Calculations on cubic PbTiO3 (space group Pm-3m) (started as Pm-3m) with MACE-MPA-0 (machine-learned potential) yield a total energy with respect to the P4mm structure of 47.41 meV per atom.